Calculations on the H–vacancy complex (H_i–V_O) in quartz-type GeO2 (charge -1, atom: Ge with 3 O at 1.78 to 1.80 Å and 1 Ge at 2.51 Å, 1.5 Å from the defect) with r2SCAN ΔSCF (remark: such values missed their lab check) yield a core-level Ge 2p binding-energy shift (relative to the perfect crystal) of -1.30 eV, an initial-state part of the Ge 2p shift (relative to the perfect crystal) of -0.81 eV and a final-state (screening) part of the Ge 2p shift (relative to the perfect crystal) of -0.49 eV.
With HSE06 ΔSCF, we obtain for a Ge atom (bonded to 1 Si at 2.40 Å and 2 Ge at 2.44 to 2.58 Å; 2.1 Å from the defect's centre; 6.3 Å into the Si0.5Ge0.5 from the interface) at a Si vacancy (charge 0; 4.9 Å into the Si0.5Ge0.5 from the interface) in a stack of fully strained Si0.5Ge0.5 on Si(001) (remark: atoms' shifts narrowly missed their lab check; one small model of the interface) a core-level Ge 2p binding-energy shift (relative to the same atom without the defect) of -0.06 eV.
With r2SCAN ΔSCF, we obtain for a substitutional Ag impurity (Ag_Ge) in Ge (at the measured lattice, charge +1, atom: Ge with 4 Ge at 2.45 to 2.48 Å, 4.0 Å from the defect) (remark: such values missed their lab check; the ground state's spin is unsure; one k-point can split like atoms by about 0.3 eV) a core-level Ge 2p binding-energy shift (relative to the perfect crystal) of 0.08 eV, an initial-state part of the Ge 2p shift (relative to the perfect crystal) of 0.14 eV and a final-state (screening) part of the Ge 2p shift (relative to the perfect crystal) of -0.06 eV.
Calculations on a Ge atom (bonded to 1 H at 1.66 Å and 4 Ge at 2.43 to 2.78 Å; bonded to the added H; 6.8 Å into the Ge from the interface) at interstitial H (charge -1; 7.8 Å into the Ge from the interface) in a stack of GeO2/Ge(001) interface with PBEsol ΔSCF on HSE06 geometries (remark: atoms' shifts narrowly missed their lab check; one small model of the interface) yield a core-level Ge 2p binding-energy shift (relative to the same atom without the defect) of -0.44 eV, an initial-state part of the Ge 2p shift (relative to the same atom without the defect) of -0.48 eV and a final-state (screening) part of the Ge 2p shift (relative to the same atom without the defect) of 0.04 eV.
Calculations on the Hf–Ge complex (Hf_Al–Ge_Al) in alpha-Al2O3 in R-3c (charge 0, atom: Ge with 3 O at 1.87 Å, part of the defect) with r2SCAN ΔSCF (remark: such values missed their lab check) yield a core-level Ge 2p binding-energy shift (relative to Ge on Al's site at charge +1) of -2.28 eV, an initial-state part of the Ge 2p shift (relative to Ge on Al's site at charge +1) of -1.95 eV and a final-state (screening) part of the Ge 2p shift (relative to Ge on Al's site at charge +1) of -0.33 eV.